Simulation summary

PET-OMat-S (machine-learned potential) gives SrBeTiPb2 [#129] (+1.5% biaxial strain in the (001) plane) an energy relative to the unstrained cell of 2.900 meV/atom and a mean in-plane stress, positive in tension of 1.168 GPa. DFT (r2SCAN) gives gallium(III) phosphide [#166] (+1.2% biaxial strain in the (0001) plane) an energy relative to the unstrained cell of 3.091 meV/atom and a mean in-plane stress, positive in tension of 2.169 GPa. PET-MAD-S 1.6 (machine-learned potential) predicts that In2GaAlN4 [#6] (-2% uniaxial strain along [001]) has an energy relative to the unstrained cell of 3.432 meV/atom and a uniaxial stress, positive in tension of -4.202 GPa. MACE-MPA-0 (machine-learned potential) predicts that KLaNb2O6 [#123] (-0.5% biaxial strain in the (100) plane) has an energy relative to the unstrained cell of 0.766 meV/atom and a mean in-plane stress, positive in tension of -1.848 GPa. rev-vdW-DF2 predicts that WGeSiO6 [#3] (+1.6% biaxial strain in the (010) plane) has an energy relative to the unstrained cell of 2.130 meV/atom and a mean in-plane stress, positive in tension of 1.348 GPa. MACE-MPA-0 (machine-learned potential) gives InGa2AlO6 [Cm] (+1.6% biaxial strain in the (001) plane) an energy relative to the unstrained cell of 5.115 meV/atom and a mean in-plane stress, positive in tension of 4.325 GPa. MEAM (force field) predicts that B2 PdAl [#221] (-0.5% biaxial strain in the (110) plane) has an energy relative to the unstrained cell of 0.477 meV/atom and a mean in-plane stress, positive in tension of -1.167 GPa. DFT (PBE) predicts that TiO2-II [Pbcn] (-0.8% uniaxial strain along [001]) has an energy relative to the unstrained cell of 0.575 meV/atom and a uniaxial stress, positive in tension of -2.015 GPa. DFT (LDA) predicts that ZnSiO3 [C2/m] (+2% uniaxial strain along [010]) has an energy relative to the unstrained cell of 3.608 meV/atom and a uniaxial stress, positive in tension of 6.205 GPa. GFN1-xTB (tight binding) predicts that SnSi2Ge3 [#156] (-0.5% uniaxial strain along [0001]) has an energy relative to the unstrained cell of 0.206 meV/atom and a uniaxial stress, positive in tension of -0.538 GPa. PBE+D3 predicts that ordered In0.5Ga0.5Sb [#156] (-1% uniaxial strain along [11-20]) has an energy relative to the unstrained cell of 0.663 meV/atom and a uniaxial stress, positive in tension of -0.635 GPa. Stillinger-Weber (force field) predicts that Zn3SeTe2 [#119] (+2.4% uniaxial strain along [001]) has an energy relative to the unstrained cell of 2.645 meV/atom and a uniaxial stress, positive in tension of 1.352 GPa. PET-MAD-S 1.6 (machine-learned potential) gives ordered Ta0.5Nb0.5C [#8] (-4.5% uniaxial strain along [100], other dimensions held) an energy relative to the unstrained cell of 27.63 meV/atom and a uniaxial stress, positive in tension of -18.81 GPa. PBE+D3 gives CsICl2 [R-3m] (+1.5% shear strain between [0001] and [1-100]) an energy relative to the unstrained cell of 0.165 meV/atom and a shear stress of 0.092 GPa. EAM (force field) gives Cu3Al5 [#6] (-3.6% biaxial strain in the (001) plane) an energy relative to the unstrained cell of 43.56 meV/atom and a mean in-plane stress, positive in tension of -12.90 GPa. DFT (PBE) gives disodium tellurite [#28] (-0.75% uniaxial strain along [100]) (remark: doubtful: it includes the strain energy of another functional's geometry) an energy relative to the unstrained cell of 0.943 meV/atom. GFN1-xTB (tight binding) predicts that Ga3PAs2 [#44] (+2.25% shear strain between [010] and [100]) has an energy relative to the unstrained cell of 0.813 meV/atom and a shear stress of 0.507 GPa. DFT (PBE) predicts that K2TaNbO6 [#99] (+0.75% uniaxial strain along [100]) has an energy relative to the unstrained cell of 0.687 meV/atom and a uniaxial stress, positive in tension of 2.376 GPa. SevenNet-l3i5+D3(BJ) (machine-learned potential) gives zinc-blende aluminium phosphide (+2.4% biaxial strain in the (110) plane) an energy relative to the unstrained cell of 12.46 meV/atom and a mean in-plane stress, positive in tension of 4.026 GPa. MACE-MPA-0 (machine-learned potential) gives Fe2Co2PdNi3 [#25] (+1% biaxial strain in the (001) plane) an energy relative to the unstrained cell of 1.732 meV/atom and a mean in-plane stress, positive in tension of 2.251 GPa. vdW-DF gives 2H-LiNbS2 [P63/mmc] (-3.6% uniaxial strain along [11-20]) an energy relative to the unstrained cell of 11.79 meV/atom and a uniaxial stress, positive in tension of -6.467 GPa. DFT (PBE) predicts that scheelite-type silver pertechnetate (+1% uniaxial strain along [001]) has an energy relative to the unstrained cell of 0.035 meV/atom and a uniaxial stress, positive in tension of 0.083 GPa. DFT (r2SCAN) predicts that Ga2BAs3 [#156] (+2% biaxial strain in the (0001) plane) has an energy relative to the unstrained cell of 8.848 meV/atom and a mean in-plane stress, positive in tension of 3.495 GPa. MACE-MPA-0 (machine-learned potential) predicts that ordered AlP0.75As0.25 [#8] (+3.6% biaxial strain in the (001) plane, other dimensions held) has an energy relative to the unstrained cell of 34.83 meV/atom and a mean in-plane stress, positive in tension of 6.760 GPa. MACE-MPA-0 (machine-learned potential) predicts that Sr2HfTiO6 [#87] (+1% biaxial strain in the (110) plane) has an energy relative to the unstrained cell of 2.775 meV/atom and a mean in-plane stress, positive in tension of 3.334 GPa. PET-MAD-S 1.6 (machine-learned potential) predicts that Pb2ZrTiO6 [R3m] (-3% uniaxial strain along [0001], other dimensions held) has an energy relative to the unstrained cell of 8.212 meV/atom and a uniaxial stress, positive in tension of -6.670 GPa. PET-OMAD-S (machine-learned potential) predicts that Ag2In [#25] (+2.4% biaxial strain in the (100) plane) has an energy relative to the unstrained cell of 5.959 meV/atom and a mean in-plane stress, positive in tension of 2.074 GPa. DFT (PBE) predicts that rhombohedral silver bismuth selenide [#166] (-1.2% biaxial strain in the (11-20) plane) has an energy relative to the unstrained cell of 1.899 meV/atom and a mean in-plane stress, positive in tension of -0.995 GPa. r2SCAN+D3(BJ) gives InGaAl2O6 [#146] (-2% uniaxial strain along [0001]) an energy relative to the unstrained cell of 3.808 meV/atom and a uniaxial stress, positive in tension of -6.286 GPa. MACE-MPA-0 (machine-learned potential) gives Zr3N2O3 [Cmc21] (-2% biaxial strain in the (100) plane) an energy relative to the unstrained cell of 8.811 meV/atom and a mean in-plane stress, positive in tension of -4.925 GPa. DFT (PBEsol) predicts that KNbSe2 [#194] (-2% biaxial strain in the (0001) plane) has an energy relative to the unstrained cell of 8.825 meV/atom and a mean in-plane stress, positive in tension of -3.058 GPa. MACE-MPA-0+D3(BJ) (machine-learned potential) gives PrBiTe2Cl2 [P4mm] (+1% uniaxial strain along [110]) an energy relative to the unstrained cell of 0.792 meV/atom and a uniaxial stress, positive in tension of 0.898 GPa.